Q: What does r2SCAN+rVV10 give for an m-Hf₀.₅Zr₀.₅O₂ (010) slab in vacuum (P21/c, 12 cation layers) (bare, with alternating planes of hafnium and zirconium) (remark: not checked against measurements; the k-mesh can miss a band edge)?
A: The depth of the bulk conduction band minimum below the higher of the two surface vacuum levels is 3.91 eV and the E_vac − E_CBM(bulk) at the face with the lower vacuum level is 3.83 eV.

Q: What does HSE06 on r2SCAN+rVV10 geometries give for a Pca2_1 HfO₂ (011) slab in vacuum (6 cation layers) (polar axis [001], positive face: F⁻ added, negative face: O → F, 1 each per 37 Å²) (remark: not checked against measurements; the k-mesh can miss a band edge)?
A: The depth of the bulk conduction band minimum below the vacuum level of the positive polar face is 3.34 eV and the E_ea relative to the bulk conduction-band edge (negatively polarised face) is 1.25 eV.

Task: estimate the HSE06 on r2SCAN+rVV10 geometries result for an unsupported 6-cation-layer ZrO₂ (100) slab cleaved from the antipolar Pbca phase (indices based on a 10.1 × 5.3 × 5.1 Å unit cell, F substituted for 2 O per 27 Å² on each face, 2 F per O removed) (remark: not checked against measurements; the k-mesh can miss a band edge).
Answer: electron affinity measured from the bulk E_C to the mean of the two surface vacuum levels 3.37 eV